Calculated properties

HSE06 predicts that Cd3In3P3Se2S (space group Cm) (at 0.5 GPa) has a longest distance from Cd to its first shell of neighbours of 2.662 Å and a change in volume of -0.806 %.

PBEsol predicts that Ti3Nb3Ir2 (space group R32) has a formation energy of -0.55 eV/atom.

r2SCAN gives zinc tin oxide (Zn<sub>6</sub>SnO<sub>8</sub>) (space group Fm-3m) a density of 6.646 g/cm³, a mean distance to the nearest neighbour of 2.104 Å, a lattice constant a of 8.612 Å and a mean distance from the Zn site to its 6 nearest neighbours of 2.155 Å.

PET-OMAD-S (machine-learned potential) gives BeZnTeS (space group Cm) a shear modulus (Hill average) of 36.78 GPa, a Young's modulus (Hill average) of 92.85 GPa, a highest zone-centre vibration of the computed cell of 538.5 cm⁻¹, an energy of mixing from BeZnS2 and BeZnTe2 in the Cm structure of 56.40 meV/atom, a Poisson's ratio (Hill average) of 0.262 and a longitudinal speed of sound in a polycrystal of 4.889 km/s.

BEEF-vdW predicts that Ti<sub>2</sub>CN (space group P6<sub>3</sub>/mmc) has a density of states within about 0.2 eV of the Fermi level of 0.408 states/eV per atom.

PET-OMAD-S (machine-learned potential) gives lead mercury selenide (Pb<sub>3</sub>Hg<sub>2</sub>Se<sub>5</sub>) (space group R3m) a formation energy of -0.25 eV/atom.

r2SCAN predicts that ZrTiZn<sub>2</sub>Cu<sub>2</sub>In<sub>2</sub> (space group P-4m2) has a computed band gap of 0.00 eV.

PET-OMat-S (machine-learned potential) gives LuPtGe3 (space group I4mm) a lowest optical phonon at the zone centre (negative if imaginary) of 17.59 cm⁻¹.

PBEsol gives ordered InTe<sub>0.75</sub>S<sub>0.25</sub> (space group Pm) a bulk modulus of 30 GPa.

AM05 gives BaCuIn3 (space group Pm-3m) a volume of 27.2 Å³/atom.

HSE06 gives silver silicide (Ag<sub>5</sub>Si) (space group Amm2) a density of states within about 0.4 eV of the Fermi level of 0.287 states/eV per atom.

rev-vdW-DF2 gives Sr3PdAs4 (space group Immm) a volume of 27.1 Å³/atom.